Simulation summary

- SiGe (space group F-43m), knocked-on germanium atom, PKA bonded to 4 Si, 144-atom supercell, T = 0 K, recoil about 3° off [111] and 68° from the direction to a bonded neighbor, impact parameter 2.1 Å with the Si atom 4.1 Å ahead, single trajectory at a PKA energy of 13.1 eV: r2SCAN meta-GGA (remark: not checked against measurements) trajectory's peak potential energy above that of the defect-free crystal 10.65 eV
- breakup of surface-bound CH3CH2CH3 into surface-bound CH3CH2CH2 and H fragments on (021)-oriented, Si-terminated C49 TiSi2 (crystal axes chosen so that a < c < b): r2SCAN+rVV10//rev-vdW-DF2 (remark: not checked against measurements) ΔE of reaction with adsorbates at infinite separation -0.70 eV
- polar orthorhombic (Pca21) ZrO2 with Sr on 6.25% of the cation sites and compensating vacancies on 3.12% of the O sites, (111) film, ε_xx = ε_yy = 0%, single SQS cell (Zr30Sr2O62): r2SCAN+rVV10 (remark: not checked against measurements) cell length a 5.292 Å, b-axis length 5.066 Å, cell parameter c 5.135 Å
- graphite (0001), one impact of a neutral 5 eV Ar atom, impact at 60° to the surface normal on a slab at 0 K, incoming line at perpendicular distances of 1.79 and 1.37 Å from two uppermost C atoms: RPBE molecular dynamics (remark: not checked against measurements; the slab relaxed to another structure in this functional; one trajectory, not a mean) final kinetic energy of the scattered Ar atom 3.75 eV, final-to-initial energy ratio of scattered Ar 74.9 %
- dissociation of adsorbed CH3CH(CH3)NCH into adsorbed CH3CH(CH2)NCH and H on the Al/Co-terminated CoAl(110) surface: RPBE//rev-vdW-DF2 (remark: not checked against measurements) ΔE of reaction with adsorbates at infinite separation 0.22 eV
- gas-phase reaction Si(CH3)3(OCH3) + cyclo[OSiH2OSiH2OSiH2OSiH2] → Si(CH3)3(OSiH2OSiH2OSiH2OSiH2OCH3), second reactant: a molecular model of a siloxane ring of four Si; surface modeled: silica: transition-state theory with Eckart tunneling on PBE0-D3(BJ)//ωB97X-D3(BJ) (remark: not checked against measurements) log10 of the high-pressure-limit rate constant (cm³ molecule⁻¹ s⁻¹) at 100 °C -31.8, log10 of the high-pressure-limit rate constant (cm³ molecule⁻¹ s⁻¹) at 200 °C -28.7, log10 of the high-pressure-limit rate constant (cm³ molecule⁻¹ s⁻¹) at 300 °C -26.7, log10 of the high-pressure-limit rate constant (cm³ molecule⁻¹ s⁻¹) at 400 °C -25.2
- Si3Ge (P-4m2) with Al on 2.08% of the Ge sites (2.5×10²⁰ cm⁻³), ordered alloy, periodic array of neutral dopants, at the undoped r2SCAN lattice, no spin-orbit coupling: r2SCAN meta-GGA (remark: not checked against measurements) band velocity at the Fermi surface normalized to the undoped band's (corrected for the dopant array's band folding) 0.98, Bloch spectral weight of the unfolded band at the Fermi level E_F 94 %, site-projected band weight on Al (Fermi surface) 1.3 %, pre-doping band weight on the replaced atom at E_F 0.7 %
- interstitial Na in amorphous SrTiO3, charge state q = +1, arithmetic mean over cells: r2SCAN meta-GGA (remark: a learned potential made the glass) Bader atomic charge of Na at the migration starting point 0.88 e, total magnetic moment in the initial state of migration 0 μ_B, nearest-neighbor distance of Na in the initial state of migration 2.29 Å, E_strain of the glass (initial state of migration) 0.78 eV
- Sc(C5H5)2Cl* + AlCl2* → Sc(C5H5)2* + AlCl3* on Al3Sc(111) (Al/Sc-terminated): rev-vdW-DF2 (remark: this method puts whole depositions too far uphill) ΔE of reaction with adsorbates at infinite separation 0.22 eV
- one Cr atom on free-standing graphene with a divacancy rebuilt as three pentagons and three heptagons: r2SCAN+rVV10 (remark: not checked against measurements; assumes that the spin changes freely) trans-sheet penetration energy barrier measured from the as-landed position 3.26 eV
- the aqueous cleavage of the Ge-Si bond of GeH(OH)2-SiH3 (a cluster model of SiGe) by HF2⁻, 3 further explicit waters, etchant at 1 mol/L, direct path with no adduct: ωB97M-V/C-PCM//B3LYP-D4 (remark: this method missed its lab check; ωB97M-V's barriers for Ge and SiGe are far above those from measured etch rates) largest free energy barrier at 25 °C measured from the reactants or any preceding minimum 138.9 kJ mol⁻¹, log10 of the Eyring rate constant per bond (s⁻¹) at 25 °C and 1 M etchant -11.5
- CH3CH(CH3)CH2CH(CH3)CH3(ads) on Ru(10-15): optB88-vdW//rev-vdW-DF2 (remark: the same calculation in rev-vdW-DF2 missed its lab check on binding energies) harmonic free energy of adsorption at 10 Pa and 200 °C 0.13 eV, harmonic free energy of adsorption at 10 Pa and 300 °C 0.39 eV, harmonic free energy of adsorption at 10 Pa and 400 °C 0.65 eV
- gaseous WCl5, partial pressure 10 Pa in 100 Pa of N2: ωB97M-V//PBE0-D3(BJ) (remark: not checked against measurements; spin-orbit coupling is treated only roughly; a ground state's spin is unsure) log₁₀ of the equilibrium monomer fraction on a formula-unit basis at 100 °C 0.0, log₁₀ of the equilibrium monomer fraction on a formula-unit basis at 200 °C 0.0, log₁₀ of the equilibrium monomer fraction on a formula-unit basis at 300 °C 0.0, log₁₀ of the equilibrium monomer fraction on a formula-unit basis at 400 °C 0.0
- [Cu(C4H13N3)(H2O)]+ in water, roughly tetrahedral, singlet, ligand bound by 3 amine N; ligand, in any protonation state: diethylenetriamine: B3LYP-D4/C-PCM with no outer waters distance from the most positive H to its bonded O atom 0.970 Å, zero-point energy 557.6 kJ mol⁻¹, coordination number of copper 4
- diamond cubic Si, Re_Si defect, q = -1: r2SCAN meta-GGA (remark: such values missed their lab check; one k-point can split like atoms by about 0.3 eV; the frozen core may make Si's shifts 10 to 20% too large) average change in silicon 2p binding energy from its perfect-crystal value for 4 atoms 2.3 Å from the defect center (initial-state approximation) -0.82 eV, ΔE_B(Si 2p) w.r.t. perfect bulk (initial-state approx., 1 atom, 3.8 Å from defect center) -0.34 eV, average change in silicon 2p binding energy from its perfect-crystal value for 11 atoms 3.9 Å from the defect center (initial-state approximation) -0.33 eV
- HCl on α-SiO2(0001) (quartz) with 9.7 F/nm², molecularly adsorbed at 0.70 per nm²: HSE06-D3//r2SCAN+rVV10 (remark: not checked against measurements) energy of adsorption, negative when adsorption is favorable -0.20 eV
- rock-salt MgO, H_i defect, charge state +1, free-carrier scattering neglected: r2SCAN + T-matrix and Boltzmann transport (remark: this method missed its lab check on dopants that give free carriers; the defect's scattering is probably a little low) lattice thermal conductivity at room temperature for a defect concentration of 1 × 10¹⁷ cm⁻³ 53.8 W/m·K, phononic thermal conductivity at room temperature with 1 × 10¹⁸ defects per cubic centimeter 53.6 W/m·K, phonon contribution to the thermal conductivity at room temperature with 1 × 10¹⁹ defects per cm³ 52.1 W/m·K, lattice thermal conductivity at room temperature for a defect concentration of 1 × 10²⁰ cm⁻³ 42.7 W/m·K, κ_L at room temperature with 1 × 10²¹ defects/cm³ 21.6 W/m·K
- Cu(100), with half a layer of Cl in fourfold hollows (c(2×2)), reaction H2 → H* + H* (on the surface's metal atoms), in-plane cell area 1.01 nm²: rev-vdW-DF2//r2SCAN+rVV10 (remark: not checked against measurements) ΔE_r for forming the adsorbed products from the non-interacting reactants, with the surface annealed 0.32 eV
- amorphous HfO2 on amorphous Al2O3, Hf atom (bonded to 6 O at 1.98 to 2.22 Å; 2.3 Å from the defect's centre; 3.7 Å into the amorphous HfO2 from the interface) at an O vacancy (charge +2; 4.1 Å into the amorphous HfO2 from the interface) in a stack: r2SCAN ΔSCF on HSE06 geometries (remark: atoms' shifts narrowly missed their lab check; one small model of the interface; the frozen core made Hf's shifts 21% too large in test molecules) E_B − ⟨E_B⟩ for Hf 4f (average taken inside the amorphous HfO2 without the defect) 0.54 eV
- H interstitial in an amorphous In-Ga mixed oxide (In:Ga = 1:1 by moles of metal), averaged across sites: HSE06 (relaxed in HSE06) (remark: a learned potential made the glass; not checked against measurements; leaves out levels buried in the valence band, so may be too shallow; some of its traps are shallow in r2SCAN, and may ionise in a larger cell) filled Kohn-Sham defect level relative to the conduction band minimum (charge -1, as a hydroxyl beside two trapped electrons) -1.17 eV
- the gas-phase dissociative electron attachment e⁻ + GaMe2(CH2Ph) → GaMe2⁻ + CH2Ph: r2SCAN-D4//ωB97X-D3(BJ) (remark: not checked against measurements) 0 K thermochemical threshold energy 1.60 eV
- tetragonal (P42/nmc) Hf0.5Zr0.5O2 with Gd on 12.5% of the cation sites, Ce on 6.25% of the cation sites and compensating vacancies on 3.12% of the O sites, stress-free, one quasi-random Hf13Zr13Gd4Ce2O62 cell: HSE06 on r2SCAN+rVV10 geometries (remark: not checked against measurements; the polar phase is strongly distorted; a more distorted form of the stress-free polar phase is lower; the tetragonal cell is distorted, and is tetragonal only on average; nearer to cubic than to tetragonal; 4f levels left out) highest occupied state relative to that of the ferroelectric Pca2_1 phase (anion alignment) -0.02 eV, anion-aligned conduction band edge, with the polar Pca21 phase's conduction band edge as zero -0.21 eV
- gas-phase dissociative ionization e⁻ + GaMeI2 → GaMeI + I⁺ + 2 e⁻: PBE0-D3(BJ)//ωB97X-D3(BJ) (remark: not checked against measurements) 0 K thermochemical threshold energy 13.45 eV
- CoSi2 (space group Fm-3m), vacancy-assisted silver migration, on the Si sublattice, in a pair with one Si vacancy: PBEsol on r2SCAN geometries (remark: not checked against measurements; a structure wasn't relaxed in its final electronic state; the host rearranges differently round the pair and the lone vacancy) impurity–vacancy binding energy (positive if attractive) 0.94 eV
- a-InGaZnO (In:Ga:Zn = 1:1:4), O atom (bonded to 1 In, 1 Ga and 1 Zn; 2.87 Å from the defect) at interstitial H (charge -1; as a hydroxyl; nearest metals Zn at 2.2 Å, Zn at 2.3 Å, In at 2.5 Å, Zn at 2.7 Å and Zn at 2.9 Å): r2SCAN meta-GGA (remark: not checked against measurements; a learned potential made the glass; metals trap two of the electrons, and in HSE06 such forms are almost never as stable as charge +1; includes a lasting rearrangement of the glass; without the cell's charged background, about 0.2 eV higher per unit of positive charge; with the core hole its sign may differ) initial-state chemical shift of the O 1s binding energy from its mean in the defect-free film -0.57 eV, O 1s binding energy shift in the initial-state approximation, relative to the same atom without the defect -0.12 eV
- a-InGaZnO (In:Ga:Zn = 3:1:2), O atom (bonded to 1 In, 1 Ga and 2 Zn; 2.91 Å from the defect) at an O vacancy holding two H (charge +2; as one H on metal and a hydroxyl; the missing O was bonded to 2 In and 1 Ga; nearest metals Ga at 1.8 Å, In at 2.2 Å, In at 2.4 Å, Ga at 3.4 Å and Zn at 3.5 Å): HSE06 on r2SCAN geometries (remark: such values missed their lab check; a learned potential made the glass) ¹⁷O C_Q -3.02 MHz
- β-Ga2O3, N_O defect, oxygen site having 3 gallium neighbours, mean distance 1.87 Å, excess of spin-up over spin-down worth 0 μB at charge +1 and 1 μB at charge 0: HSE06 hybrid DFT total mass-weighted distortion ΔQ (+1/0) 4.28 amu^½ Å, maximum displacement of any atom between the q = +1 and q = 0 geometries 0.59 Å
- MgAg2Zn (space group Fm-3m), r2SCAN structure: LAK + Boltzmann transport with a constant mean free path (remark: the same calculation in r2SCAN missed its lab check) ordinary R_H at 295 K (low-field limit, negative if electron-like) 0.575 ×10⁻¹⁰ m³/C
- monoclinic HfO2 (space group P21/c), N on O's site, on the O site with 3 Hf neighbours at a mean 2.08 Å, net spin 0 μB at charge +3 and 1 μB at charge +2, in a metastable form at charge +2: HISS (remark: one charge is never the lowest (negative U); a lower electronic state was found; the carrier changes its orbital on the way; one vibration describes it poorly; such barriers missed their lab check, and real ones can be far lower) Marcus barrier for conduction-band electron capture by the +3 charge state 0.14 eV
- clean TiN (100) facet, reaction Mo(PhEt)2 → C16H19Mo* + H* (by C-H scission, on the surface's metal atoms; Mo(PhEt)2 = bis(ethylbenzene)molybdenum) at a full inhibitor layer of trimethoxy(propyl)silane (bound by Si(nPr)(OMe)3 → SiC5H13O2* + CH3O*; 1.7 per nm²), in-plane cell area 1.78 nm²: rev-vdW-DF2//r2SCAN+rVV10 (remark: not checked against measurements) E(adsorbed products) − E(separated reactants) 0.91 eV
- gaseous W(vinyl)Cl5, name: pentachloro(vinyl)tungsten: r2SCAN-D4//ωB97X-D3(BJ) (remark: not checked against measurements) ionization energy without geometry relaxation 9.70 eV, adiabatic ionisation energy to the rearranged cation 7.64 eV, vertical first electron affinity 3.24 eV, AEA 3.56 eV, vertical detachment energy (VDE) of the anion 3.66 eV
- loss of one H atom from adsorbed CH2CC to the surface, forming CHCC* and H*, on Si-terminated Mo5Si3(110): harmonic transition-state theory on r2SCAN+rVV10//rev-vdW-DF2 (remark: the same calculation in rev-vdW-DF2 missed its lab check on barriers) log10(k_f/s⁻¹) at 200 °C 2.9, log10(k_f/s⁻¹) at 300 °C 4.7, log10(k_f/s⁻¹) at 400 °C 6.0, base-10 logarithm of the per-site reverse rate constant in s⁻¹ at 300 °C and unit coverages 4.5